We ran r2SCAN+rVV10 on Sc4As2S3 in P21/m and found that its magnetic moment is 0.00 μB/atom.
When Ba3LaCuAs4 in P4/mmm is calculated with r2SCAN, the magnetic moment is 0.00 μB/atom.
We ran r2SCAN on PbAlF7 in P-1 and found that its magnetic moment is 0.00 μB/atom.
When BiSc2AlTe5 in P63/mmc is calculated with r2SCAN+rVV10 (remark: the magnetic order is undecided), the magnetic moment is 0.00 μB/atom.
We ran r2SCAN on Gd6WO12 in R-3 and found that its magnetic moment is 0.00 μB/atom.
When PtMoS4 in Pm is calculated with r2SCAN+rVV10, the magnetic moment is 0.00 μB/atom.
We ran r2SCAN on ReRu2Ir5 in P4/mmm and found that its magnetic moment is 0.00 μB/atom.
We ran r2SCAN+rVV10 on AlTiS3 in Fddd and found that its magnetic moment is 0.00 μB/atom.
When Cs2MnI2Cl4 in I4/mmm is calculated with HSE06, the magnetic moment is 0.33 μB/atom.
We ran r2SCAN on ScZr8Co9Ni3Sn9 in P31m and found that its magnetic moment is 0.00 μB/atom.
We ran r2SCAN+rVV10 on AgCuPtS2 in I4/mmm and found that its magnetic moment is 0.00 μB/atom.
We ran r2SCAN on BiGeS4 in P21212 and found that its magnetic moment is 0.00 μB/atom.
We ran r2SCAN+rVV10 on Bi2FeTe5 in Pm and found that its magnetic moment is 0.00 μB/atom.
When vanadium(II) oxide in Pbcm is calculated with HSE06, the magnetic moment is 0.00 μB/atom.
We ran r2SCAN on YScPa2O8 in P4/mmm and found that its magnetic moment is 0.00 μB/atom.
When InGa2Ge3 in Cm is calculated with r2SCAN, the magnetic moment is 0.00 μB/atom.
When LaVMn2 in P4/nmm is calculated with r2SCAN (remark: the magnetic order is undecided), the magnetic moment is 0.18 μB/atom.
When Ti3Cr2Ga3O in P63/mcm is calculated with r2SCAN, the magnetic moment is 0.00 μB/atom.
We ran r2SCAN+rVV10 on V3PdSb3 in P-1 and found that its magnetic moment is 0.00 μB/atom.
When InMoO3 in R3c is calculated with r2SCAN, the magnetic moment is 0.00 μB/atom.
When NiFeVO5 in C2/c is calculated with r2SCAN+U, the magnetic moment is 0.00 μB/atom.
We ran r2SCAN+U+rVV10 on Fe6O11H4 in C2 and found that its magnetic moment is 0.00 μB/atom.
We ran r2SCAN+rVV10 on La3GaP4 in P2/m and found that its magnetic moment is 0.00 μB/atom.
When FeHfTe2 in P3m1 is calculated with r2SCAN (remark: the magnetic order is undecided), the magnetic moment is 0.00 μB/atom.